LiSi [I41/a]
functional: DFT-r2SCAN
optical absorption per unit volume of a small spherical particle in water between 400 and 700 nm: 9.4 μm²/μm³
optical absorption per unit volume of a small spherical particle in water between 700 and 1350 nm: 1.7 μm²/μm³

LaCu₂Ga₃ [P6/mmm, hexagonal]
functional: DFT-r2SCAN
optical absorption per unit volume of a small spherical particle in water between 400 and 700 nm: 14 μm²/μm³
optical absorption per unit volume of a small spherical particle in water between 700 and 1350 nm: 3.7 μm²/μm³

Y₈RhGe₃Te₄ [R3̄m, rhombohedral]
functional: r2SCAN+rVV10
optical absorption per unit volume of a small spherical particle in water between 400 and 700 nm: 14 μm²/μm³
optical absorption per unit volume of a small spherical particle in water between 700 and 1350 nm: 5.1 μm²/μm³

LaYGa₆ [P4/mmm, tetragonal]
functional: DFT-r2SCAN
optical absorption per unit volume of a small spherical particle in water between 400 and 700 nm: 10 μm²/μm³
optical absorption per unit volume of a small spherical particle in water between 700 and 1350 nm: 3.4 μm²/μm³